Simulation summary

Formula, Symmetry, Case, Theory, Remark, Result
a-InZnO (In:Zn = 1:3), -, "In atom (bonded to 4 O; 3.51 Å from the defect) at two interstitial H from a split H2 (charge 0; as one H on metal and a hydroxyl; the metals nearest to either H are Zn at 1.6 Å, Zn at 2.3 Å, Zn at 2.4 Å, Zn at 2.4 Å and Zn at 2.6 Å)", r²SCAN, not checked against measurements; a learned potential made the glass; with the core hole its sign may differ, initial-state indium 1s core-electron binding energy minus its mean value in the film without defects 0.35 eV; change in the atom's initial-state In 1s binding energy on introducing the defect -0.01 eV
the aqueous cleavage of the Si-O bond of SiF3-OZr(OH)3 (a cluster model of a silicate of Zr) by HF, -, "3 further explicit waters, etchant at 1 mol/L, associative path", ωB97M-V/SMD//B3LYP-D4, "this method missed its lab check; in ωB97M-V/SMD it lies below a neighboring minimum, so is no barrier from that side; includes the metal's uptake of water; the metal may hold too few waters; forms with a further bridge, which can be much lower, were left out", "ΔG_TS4 relative to the sum of the isolated reactants (H transfer, T = 25 °C) -56.7 kJ mol⁻¹"
Nb substituting for Ti in amorphous Ru50Ti50, -, mean over sites, r²SCAN, a learned potential made the glass, "Bader effective charge of Nb, positive for electron loss 0.94 e; atomic volume of Nb from Bader analysis 14.0 Å^3; on-site magnetic moment of Nb 0 Bohr magnetons; distance from Nb to its nearest neighbor 2.52 Å"
"amorphous mixed oxide of indium, gallium and zinc in the atomic proportions 1:4:1", -, metal atom (of those within 4 Å) whose 1s level changes most at an O vacancy (charge +2), HSE06 on r2SCAN geometries, such values missed their lab check; a learned potential made the glass; most sites include a lasting rearrangement of the glass, zinc-67 quadrupolar coupling magnitude C_Q averaged across 8 sites where the atom is zinc 34.8 MHz; ⁶⁷Zn C_Q magnitude (min of 8 Zn sites) 11.2 MHz; maximum magnitude of the ⁶⁷Zn quadrupolar coupling constant C_Q over 8 sites where that atom is Zn 50.6 MHz; 1σ variation over 8 Zn sites in the unsigned ⁶⁷Zn NMR quadrupolar coupling C_Q 14.4 MHz; average magnitude of C_Q(⁷¹Ga) over 21 such Ga sites 25.6 MHz; lowest gallium-71 quadrupolar coupling magnitude C_Q across 21 sites where the atom is gallium 5.7 MHz
"β-Si3N4(0001) (NH2: 6.0 nm⁻², NH: 6.0 nm⁻²)", -, "band of the twist of NH2 bonded to Hf and Si (mixed with the rock of NH2 bonded to Hf and Si; one mode per cell) at the reacting site after the step N-Hf(NH2)(NEtMe)2* + NH3 → N-Hf(NH2)2(NEtMe)* + HNEtMe (earlier: Hf(NEtMe)4 binds at N-H and loses NEtMe as HNEtMe, then NH3 replaces the grafted group's NEtMe with NH2, releasing HNEtMe), 1.5 nm² cell", rev-vdW-DF2, such values missed their lab check in r2SCAN+rVV10; the product may have lower forms, vibrational frequency in the harmonic approximation 895 cm^-1
V_O with 2 Al on 2 neighbouring Hf sites near the m-HfO2(001)/a-SiO2 interface, -, 0.2 Å into the monoclinic HfO2 from interface 1, TASK, one site in one model; one charge is only metastable; involves a charge at which the stack's own anions bond to each other; its depth differs with its charge; the same calculation in HSE06 missed its lab check, CTL (+2/+1) relative to the m-HfO2 VBM -0.43 eV
diamond cubic Si, No. 227, "Sn–Se complex (Sn(Si)–Se(Si)), in its lowest form at each charge", DD-r2SCAN, -, "lowest principal elastic dipole moment at charge +1 and EF = Ev (positive sign: defect expands the lattice) 7.7 eV; intermediate principal value of the elastic dipole tensor (positive = expansive) for charge state +1, Fermi level at the VBM 11.3 eV; P1 in the +1 charge state for EF = Ev (elastic dipole principal values ordered P1 ≥ P2 ≥ P3, positive for dilatation of the crystal) 11.3 eV"
HfZrO4, No. 7, "Y–Ti complex (Y(Zr)–Ti(Hf)), polar orthorhombic phase, Hf and Zr in alternate (001) planes, charge 0, spin 1/2, about C1 symmetry, nucleus: Zr with 7 O at 1.98 to 2.29 Å, 3.15 Å from the atom with the most spin", DD-PBE0 on HSE06 geometries, "hardly checked against measurements for such a metal; a lower, rearranged state exists; the isotropic part is numerically unsure by about 3 MHz; the isotropic part lacks core polarization", ⁹¹Zr isotropic hyperfine coupling constant 3.48 MHz
a 2-atom Nb cluster on Ir(111), -, lowest flat-lying form, r2SCAN+rVV10, -, shortest Nb-Nb internuclear distance in the cluster 3.15 Å; closest contact with a surface Ir atom 2.37 Å; Bader net charge on the supported cluster (positive = electron-deficient) 2.09 e; net spin magnetisation of the cluster by Hirshfeld partitioning 0.4 Bohr magnetons; cluster/support interaction energy with the isolated cluster kept at its adsorbed geometry (positive for attraction) 12.38 eV
"RuO2/o-Hf0.5Zr0.5O2/RuO2 stack in short circuit ((001)-oriented Pca2_1 film, O-terminated (100) electrodes)", -, "8 cation planes thick, ordered alloy, rutile RuO2 strained to fit the film, abrupt single-domain model, polarization counted from cubic fluorite, with 1 O removed for each outermost cation at its top interface, polarized away from the top interface", PBEsol on r2SCAN+rVV10 geometries, not checked against measurements; an electrode reconstructed; an energy is sensitive to spin; the reference film became distorted at an interface; includes any change in the interface's reconstruction, "ΔE vs. stoichiometric interface (ref. O2, 0 K, no correction) 2.73 eV per O removed"
reactant complex of the gas-phase abstraction Ru(CH2CHCHCH2)(PhEt) + Br → Ru(cyclo[C(CHCH3)CHCHCHCHCH])(CH2CHCHCH2) + HBr, -, doublet; PhEt: ethylbenzene, ωB97M-V//ωB97X-D3(BJ), not checked against measurements, "enthalpy minus the summed enthalpies of the isolated reactants, all at 298 K -115.5 kJ mol⁻¹"
cluster of 5 iron atoms on hydroxylated monoclinic HfO2(-111) with 2.3 terminal OH per nm² and 2.3 bridging OH per nm², -, unreacted with the surface, rev-vdW-DF2, the same calculation in r2SCAN+rVV10 missed its lab check; rests on an intact structure that is metastable against reacting with the surface; the flat form isn't level, heaped or upright minus flat-lying energy difference -1.21 eV
amorphous SiO2 with 4.1 OH per nm², -, "band of the bend of OH bonded to Si (one mode per cell) at the reacting site before the step O-H* + (O)2HfCl2* → (O)3HfCl* + HCl (earlier: HfCl4 binds at O-H and loses Cl as HCl, then the grafted group loses Cl as HCl to another O-H), 1.5 nm² cell", GGA-PBEsol, "not checked against measurements; one small patch, and a learned potential made the glass", "integrated IR absorption intensity per cell, polarised along the surface normal 22 km/mol"
amorphous InGaZnO4 with a low mass density of 5.53 g cm⁻³, -, "In atom (neighbours O at 2.08, 2.09, 2.11, 2.12 and 2.30 Å; nearest metal Zn at 3.08 Å; 4.62 Å from the defect) at an O vacancy holding one H (charge 0; as H on metal; the missing O was bonded to 1 In, 1 Ga and 1 Zn; nearest metals Ga at 1.7 Å, Zn at 2.2 Å, In at 2.3 Å, Ga at 2.8 Å and Ga at 3.3 Å)", HSE06 on r2SCAN geometries, not checked against measurements; a learned potential made the glass; it may ionize in a larger cell; this method's Ga and In couplings were 30 to 70% too small in two measured radicals; the isotropic part lacks core polarization; this form is never the stable one in HSE06, isotropic ¹¹⁵In HFCC 159 MHz; ¹¹⁵In A-tensor principal value (smallest by absolute value) 157 MHz; ¹¹⁵In hyperfine coupling tensor principal component (intermediate in magnitude) 158 MHz; ¹¹⁵In hyperfine coupling tensor principal component (largest in magnitude) 161 MHz
Ru(10-10) with 1.1 F/nm² on the terrace, -, "etch step *RuO3 + *F → RuO3F(g) (the Ru is an adatom, and takes F from the terrace), 0.92 nm² cell", r2SCAN+rVV10, not checked against measurements; its electronic state is in doubt; r2SCAN+rVV10's magnetism here may be an artefact; the initial surface has a lower form; the open-shell product is less sure, energy of reaction with the products at infinite separation 7.58 eV
RhSi, Pnma, "Zn migration by the vacancy mechanism, on Si's site, paired with a vacancy of Si, axes b < a < c", optB86b-vdW on r2SCAN geometries, not checked against measurements; activation energies built on it missed their lab check, "migration energy along [010] 0.74 eV; Em (3D), upper bound 1.72 eV; highest saddle-point energy for solute jumps, relative to the most stable solute–vacancy pair 0.63 eV"
the reaction SiH3Cl* → SiH2Cl* + H* on Si-terminated CoSi2(111) precovered with 6.3 CH2CHCH2 per nm², -, 1.12 nm² cell, harmonic transition-state theory on RPBE//rev-vdW-DF2, "the barrier may be too high, as the path starts above the reactants' lowest state; the surface itself rearranges; the layer rearranges into a higher form than its reference, and a lower one may exist; the search may have missed a lower arrangement of the layer; a lower path may have been missed; DFT didn't follow the whole path", "base-10 logarithm of the reaction probability per incident gas molecule at 300 °C, if not blocked by the layer -29.4"
diamond (C), -, "Ti substitutional, charge +1, spin 1/2, about C1 symmetry, nucleus: C with 3 C at 1.46 to 1.53 Å and 1 Ti at 1.81 Å, 1.81 Å from the atom with the most spin, the lower in isotropic coupling's size of 2 such", PBEsol on HSE06 geometries, -, isotropic ¹³C hyperfine coupling constant 5.63 MHz; dipolar ¹³C hyperfine coupling constant T (A∥ = a_iso + 2T) 11.5 MHz; Voronoi spin population of the atom 0.088 electrons
Hf2Si2O5N2 in the amorphous state, -, "reaction Si-O + NH3 → Si-NH2 + H-O of one molecule with one Si-O bond, at one 1.59 Å bond picked for a low transition state, with the attacked Si bonded to 3 O and 1 N, and the leaving O to 1 Si and 1 Hf at an angle of 132° to the bond", transition-state theory on r2SCAN+rVV10, "not checked against measurements; a learned potential made the glass; other bonds change too; may be several orders of magnitude too high; the search is unsure in glasses with a metal; the highest of 3 saddles; rough, as the saddle's unstable mode wasn't resolved; no tunnelling or back reaction", "base-10 logarithm of the per-bond reaction rate in s⁻¹ under equilibrium with the gas phase (p = 1 bar, T = 25 °C) -19.3"
adsorbate-free Mo(110), -, "band of the symmetric Mo-Si stretch of SiH bonded to four Mo (one mode per cell) at the reacting site after the step SiH2* → SiH* + H* (earlier: SiH4 dissociates at its bond to H, then the fragment gives H to the face), 1.1 nm² cell", rev-vdW-DF2, the product may have lower forms, mean length of the bonds involved in the stretch 2.583 Å
[Pb(C6H5O2)(H2O)2]⁺ in aqueous solution, -, "seesaw, singlet, ligand bound by 1 phenolic O and 1 phenolic OH, protonated at coordinated phenolic O; ligand, in any protonation state: catecholate", B3LYP-D4/C-PCM with 12 explicit outer waters, -, "mean Pb–OAr bond length 2.321 Å; mean bond length from Pb to the ligand's phenolic OH 2.542 Å; average Pb–O distance to the coordinated water molecules 2.533 Å; number of H-bonds donated by the solute to the outer waters 5; hydrogen-bond number NHB (donor: outer waters, acceptor: solute) 4"
rutile TiO2, No. 136, "substitutional Os on the Ti site, charge +1, spin 3/2, about D2h symmetry, nucleus: Ti with 6 O at 1.91 to 2.01 Å, 3.6 Å from the atom with the most spin, mean of 4 alike", HSE, hardly checked against measurements for such a metal, "⁴⁷Ti isotropic hyperfine coupling constant -0.28 MHz; axial component of the ⁴⁷Ti hyperfine tensor, (A∥ − a_iso)/2 -0.18 MHz"
"SiH3(NMe2) adsorbed on Ge(111), with one Cl on each top Ge atom", -, "coverage 0.80 per nm², intact", RPBE-D3//r2SCAN+rVV10, not checked against measurements, Ead (negative values indicate attraction to the surface) -0.35 eV
"amorphous mixed oxide of indium, gallium and zinc in the atomic proportions 4:1:1", -, "O atom (bonded to 3 In and 1 Ga; 3.80 Å from the defect) at interstitial H (charge +1; as a hydroxyl; nearest metals In at 2.7 Å, Zn at 2.7 Å, Zn at 2.8 Å, In at 2.8 Å and In at 2.9 Å)", r²SCAN, "not checked against measurements; a learned potential made the glass; without the cell's charged background, about 0.2 eV higher per unit of positive charge; with the core hole its sign may differ", initial-state oxygen 1s core-electron binding energy minus its mean value in the film without defects 0.48 eV; change in the atom's initial-state O 1s binding energy on introducing the defect 0.15 eV
decomposition of chemisorbed or physisorbed CHCOH to surface-bound CCOH and H on Al/Ru-terminated RuAl(110), -, -, rev-vdW-DF2, this method missed its lab check, activation barrier relative to the adsorbed reactant 0.93 eV; ETS − E(gas-phase reactant) -2.49 eV
molybdenum diffusion along the Σ5 (310)[001] symmetric tilt grain boundary in fcc rhodium, -, -, r²SCAN, this method missed its lab check, "Q ∥ [001] (incl. any defect formation) 1.60 eV; Q ∥ [1-30] (incl. any defect formation) 1.82 eV; activation energy difference relative to bulk diffusion, along the easiest direction -2.33 eV; effective boundary activation energy with segregation, Qgb + E_seg, minus the bulk activation energy (lowest-Q direction) -2.53 eV"
monoclinic ZrO2, No. 14, "vacancy–Mg complex (V(O)–Mg(Zr)), charge +1, spin 1/2, on the O site with 3 Zr at a mean 2.09 Å, about C1 symmetry, nucleus: Zr with 7 O at 2.09 to 2.34 Å, 3.9 Å from the atom with the most spin", DD-PBE0 on HSE06 geometries, "this charge is never the stable one; the sign means little, as η is near 1", quadrupolar coupling constant of ⁹¹Zr -32.6 MHz
In2O3 in the amorphous state, -, "In atom (bonded to 5 O at 2.05 to 2.21 Å), defect-free, quenched sample 5", r2SCAN with semicore states, "such values missed their lab check, which had only other elements; a learned potential made the glass; the sign means little, as η is near 1", C_Q(¹¹⁵In) 314 MHz
zinc-blende GaP, F-43m, "Pt on Ga's site, net spin 1 μB at charge 0 and 0 μB at charge -1", HISS + one-dimensional multiphonon theory with HSE06 coupling, "the spin is unsure; a lower electronic state was found; from an extrapolated curve; other routes probably dominate; such values missed their lab check badly, and real capture can be far faster", direct MPE hole capture cross section at 300 K (initial charge -1) 1.4e-21 cm²
"amorphous mixed oxide of indium, gallium and zinc in the atomic proportions 2:1:2", -, "O atom (bonded to 2 In and 1 Zn; to 3 In and 1 Zn without the defect; 1.78 Å from the defect) at interstitial H (charge +1; as a hydroxyl; nearest metals Zn at 2.5 Å, In at 2.7 Å, Zn at 2.7 Å, In at 2.8 Å and In at 3.5 Å)", LAK on r2SCAN geometries, such values missed their lab check; a learned potential made the glass; includes a lasting rearrangement of the glass, ¹⁷O quadrupolar coupling constant C_Q -3.12 MHz
"N replacing O, plus added H, near the interface of an amorphous SiO2 layer on amorphous InGaZnO4", -, 1.3 Å into the amorphous SiO2 from interface 1, r²SCAN, one site in one model; the passivant doesn't stay bonded at the defect; not checked against measurements, "hydrogen binding energy (positive when bound, relative to the free atom) for a charge-conserving reaction at q = +1 4.67 eV"
a-InGaO (In:Ga = 1:2), -, "O atom (bonded to 1 In and 2 Ga; 2.79 Å from the defect) at an O vacancy holding one H (charge +1; as H on metal; the missing O was bonded to 3 Ga; nearest metals Ga at 1.9 Å, Ga at 1.9 Å, Ga at 2.6 Å, In at 3.2 Å and Ga at 3.3 Å)", r²SCAN, such values missed their lab check; a learned potential made the glass, ¹⁷O quadrupolar coupling constant C_Q 5.44 MHz; EFG tensor asymmetry 0.37